one-shot HSE06 on r2SCAN+rVV10 orbitals and geometries gives an unsupported (100) nanosheet comprising 6 cationic layers of orthorhombic Pca21-HfO₂ (c is the polar axis, 1×2 cell, bare, 1 Ca substituting Hf plus 1 missing O per 51 Å² cell, in the film's middle layers) (remark: not checked against measurements; the doped film is only metastable; includes a rearrangement of a face) a solution energy (taking up rock-salt CaO and giving off monoclinic HfO2) of 1.143 eV per Ca.
r2SCAN+rVV10 gives a freestanding rutile-type TiO₂ (P42/mnm) nanosheet with (110) faces and a thickness of 6 cation layers ((2×1) slab cell, clean, 1 Ca-for-Ti substitution and 1 V_O per 38 Å² surface unit cell, dopants at the slab centre) (remark: not checked against measurements) a solution energy (taking up rock-salt CaO and giving off rutile TiO2) of 1.580 eV per Ca and a magnitude of the change on doping in the vacuum-level step of 0.37 eV.